Simulation summary

Crystal & Space group & System & Theory & Remark & Result \\
\hline
an isolated pair of neutral Ca and Fe atoms & - & lowest electronic state found, head-on collision, by centre-of-mass energy & scalar-relativistic CCSD(T) & not checked against measurements & distance of closest approach (at 1 eV) 2.184 Å; distance of closest approach (at 10 eV) 1.394 Å; distance of closest approach (at 30 eV) 1.152 Å; distance of closest approach (at 100 eV) 0.897 Å; distance of closest approach (at 300 eV) 0.693 Å; distance of closest approach (at 1000 eV) 0.4989 Å \\
4H-silicon carbide & P6$_{3}$mc & substitutional vanadium on the Si site, Si_k site, net magnetic moment 0 μB when the charge is +1 and 1 μB when it is 0 & HSE06 & from an extrapolated curve; such barriers missed their lab check, and real ones can be far lower & classical capture barrier from the configuration-coordinate curves (electron capture at charge +1) 2.11 eV \\
clean Ge(100)-p(2×2) with buckled dimers & - & Cl atom (bonded to Ge of the surface) of reacted BCl3 (split into BCl2 (on Ge) and Cl (on Ge)), 0.78 nm⁻² coverage & PBEsol ΔSCF on r2SCAN+rVV10 geometries & its lab check passed, but had no case like this; other products may be lower & core-level Cl 2p3/2 binding energy (from the vacuum level of the adsorbate-free surface, calibrated to one measured line) 203.06 eV \\
TiN & Fm-3m & free-standing 0.83 nm diameter [100] nanowire, 24 atoms per repeat, as Ti12N12, 300 K, current along the wire & PBEsol on rescaled r2SCAN geometries & not checked against measurements & ballistic conductance 7.97 G₀; ballistic conductance per cross-sectional area 1.16 ×10¹⁵ S/m²; ratio to the bulk's ballistic conductance per area 1.03; ratio to the bulk's conductivity (at the same constant relaxation time) 0.876 \\
amorphous In-Zn oxide (In:Zn = 1:3) & - & O atom (bonded to 1 In and 3 Zn; 2.97 Å from the defect) at interstitial H (charge +1; as a hydroxyl; nearest metals Zn at 2.3 Å, Zn at 2.4 Å, Zn at 2.4 Å, Zn at 2.6 Å and Zn at 2.6 Å) & r2SCAN & such values missed their lab check; a learned potential made the glass & quadrupole coupling C_Q of ¹⁷O 3.41 MHz; field-gradient asymmetry η 0.70 \\
Al$_{2}$O$_{3}$ film on the GaN(0001) substrate & - & Al atom (bonded to 5 O at 1.78 to 2.00 Å; 3.6 Å into the amorphous Al2O3 from the interface at the N face (000-1) of GaN) in a stack & r2SCAN ΔSCF on HSE06 geometries & atoms' shifts narrowly missed their lab check; one small model of the interface; the glass has partly ordered; the frozen core made Al's shifts 12% off in test molecules & core-level Al 2p binding-energy shift (relative to the mean line inside the amorphous Al2O3) -0.22 eV \\
electron-attachment-induced dissociation of gaseous TeS into S⁻ and a neutral tellurium atom & - & - & ωB97M-V//ωB97X-D3(BJ) & not checked against measurements & thermochemical threshold energy at 0 K 1.04 eV \\
the gas-phase ion-pair formation e⁻ + Pt(MeCp) → Pt⁻ + MeCp⁺ + e⁻ & - & - & r2SCAN-D4//ωB97X-D3(BJ) & not checked against measurements; a ground state's spin is unsure & thermochemical threshold energy at 0 K 8.67 eV \\
Ga$_{2}$O$_{3}$ in the amorphous state & - & Ga atom (bonded to 6 O; 3.52 Å from the defect) at interstitial H (charge +1; as a hydroxyl; nearest metals Ga at 2.3 Å, Ga at 2.4 Å, Ga at 2.4 Å, Ga at 2.8 Å and Ga at 3.0 Å) & r2SCAN & such values missed their lab check; a learned potential made the glass & quadrupole coupling C_Q of ⁷¹Ga -12.9 MHz; field-gradient asymmetry η 0.09 \\
the reaction cyclo[C(CH2CH3)CH2CH2CHCHCH]* → cyclo[C(CH2CH3)CH2CHCHCHCH]* + H* on Ru(10-15) & - & - & harmonic transition-state theory on r2SCAN+rVV10//rev-vdW-DF2 & the same calculation in rev-vdW-DF2 missed its lab check on barriers & log10 of the forward rate constant in s⁻¹ (200 °C) 11.3; log10 of the forward rate constant in s⁻¹ (300 °C) 11.6; log10 of the forward rate constant in s⁻¹ (400 °C) 11.8; log10 of the backward rate constant in s⁻¹ (300 °C, per site at unit coverages) 6.2; log10 of the reaction probability per collision from the gas (300 °C) 0.0 \\
Pca2_1 ZrO$_{2}$ (011) slab in vacuum (7 cation layers) & - & polar axis ∥ c, adsorbate-free & r2SCAN+rVV10 & not checked against measurements; it may have no barrier to the lower form; only metastable & effective coordination number in cation layer 7 (counted from the polarization's positive face) 5.3 \\
an O vacancy in amorphous In-Ga-Zn oxide (In:Ga:Zn = 4:2:3) & - & Fermi level at the conduction band minimum, against ½O2 & HSE06 & a learned potential made the glass; not checked against measurements & standard deviation over sites of the formation energy (charge +2) 0.73 eV \\
diamond cubic silicon & - & point defect Nb$_{\mathrm{i}}$, charge +1, spin 1, about C3v symmetry, nucleus: Si with 4 Si at 2.33 to 2.36 Å, 4.82 Å from the atom with the most spin, mean of 3 alike & r2SCAN on HSE06 geometries & sensitive to the k-mesh & net spin on the atom (in its Voronoi cell) 0.027 electrons \\
single gas-phase pair of neutral C and Cd atoms & - & lowest electronic state found, unrestricted calculation & scalar-relativistic Hartree-Fock & unlike r2SCAN's & net number of unpaired spins (0.15 Å apart) 0.00 \\
single gas-phase pair of neutral S and Co atoms & - & lowest electronic state found, relative to the separated-atom limit & scalar-relativistic PBE0 & not checked against measurements & interaction energy (0.2 Å apart) 8239.2 eV; interaction energy (0.25 Å apart) 5183.3 eV; interaction energy (0.3 Å apart) 3387.0 eV; interaction energy (0.35 Å apart) 2290.8 eV; interaction energy (0.4 Å apart) 1589.7 eV; interaction energy (0.45 Å apart) 1134.5 eV \\
amorphous SiO$_{2}$ surface carrying 4.1 × 10¹⁴ OH/cm² & - & band of the rock of CH3 bonded to N (mixed with the antisymmetric deformation of CH3 bonded to N; the highest in wavenumber of 3 such; 2 modes per cell) at the reacting site before the step O-H* + O-Hf(C5H5)(NMe2)2* → (O)2Hf(C5H5)(NMe2)* + HNMe2 (earlier: HfCp(NMe2)3 binds at O-H and loses NMe2 as HNMe2), 1.5 nm² per periodic cell & r2SCAN+rVV10 & such values missed their lab check in r2SCAN+rVV10; one small patch, and a learned potential made the glass & harmonic wavenumber (intensity-weighted mean) 1274 cm-1 \\
Σ49 (853)[-111] symmetric tilt grain boundary in bcc Mo & - & - & PBEsol + Landauer transport & the same calculation in r2SCAN missed its lab check & specific resistance 0.804 fΩ m²; mean electron reflection probability 49.8 %; Landauer conductance per area 0.6197 ×10¹⁵ S/m² \\
CHC/ZrSi$_{2}$(021) adlayer (Si-terminated substrate, axes c < a < b) & - & slab cell with a surface area of 0.92 nm² & RPBE//rev-vdW-DF2 & not checked against measurements; the surface itself rearranges & mean formation energy per adsorbate (9.8 per nm², against CH4(g) and H2(g)) 3.87 eV; mean formation energy per adsorbate (12.0 per nm², against CH4(g) and H2(g)) 4.13 eV \\
w-Al$_{0.67}$Sc$_{0.33}$N:Ga with Ga at 25% of cation sites & - & unstressed, one Al$_{20}$Sc$_{16}$Ga$_{12}$N$_{48}$ SQS, +P to −P along the lowest unconstrained path located, 48 f.u. switched & PBEsol & not checked against measurements & switching barrier 66.0 meV per formula unit \\
the second transition state in the aqueous cleavage of the Si-O bond of SiF3-OSiH3 (a cluster model of SiO2) by water (helped by H2PO4⁻) & - & 3 further explicit waters, etchant at 1 mol/L, associative path; at this point: 2 H transfers & ωB97M-V/SMD//B3LYP-D4 & - & Si-O Wiberg bond order (bond to the leaving group) 0.69; intrinsic atomic orbital charge on the central Si 2.01 e; intrinsic atomic orbital charge on the leaving O -1.03 e \\
*SiCl$_{3}$N(CH$_{3}$)$_{2}$ → *N(CH$_{3}$)$_{2}$ + *SiCl$_{3}$ on the Si-terminated (112) facet of tetragonal-phase WSi$_{2}$ & - & - & RPBE//rev-vdW-DF2 & only an estimate, as no saddle converged; the reactant is unbound in this method, so this means little & activation barrier from the adsorbed reactant 1.27 eV \\
Gd–Ga co-doped polar o-phase Hf$_{0.5}$Zr$_{0.5}$O$_{2}$ (Pca2_1) with Gd on 3.12% and Ga on 3.12% of cation sites, compensated by vacancies on 1.56% of O sites & - & mechanically free, single SQS configuration Hf$_{15}$Zr$_{15}$GdGaO$_{63}$, uniform polarization flip, spacer layers turn polar and polar layers turn into spacers & r2SCAN+rVV10 & not checked against measurements & switching barrier 41.4 meV per formula unit; energy of the reversed state relative to the start, with the dopants left in place 12.2 meV per formula unit; spontaneous polarization (half the charge switched along c) 48.1 μC/cm² \\
reaction of H$_{2}$O$_{2}$ with SiH$_{2}$(OH)(AsH$_{2}$) in water to give H$_{2}$O and SiH$_{2}$(OH)(OAsH$_{2}$) & - & undissociated species, c = 1 mol/L, pure H2O as implicit solvent only & ωB97M-V/C-PCM//B3LYP-D4 & checked against only a few measurements & Gibbs energy of reaction at 25 °C -381.3 kJ/mol \\
InPtSr & Pnma & at the r2SCAN equilibrium geometry, lattice constants ordered b < a < c & r2SCAN + Boltzmann transport with a constant mean free path & this method missed its lab check; the bands' parts of the mean Hall coefficient nearly cancel, so unequal scattering could change even its sign; so anisotropic that a polycrystal's value can lie far from the mean & apparent carrier density from the size of the mean Hall coefficient at 295 K 10.9 ×10²² cm⁻³; Hall mobility at 295 K per nm of mean free path 0.304 cm²/(V s) \\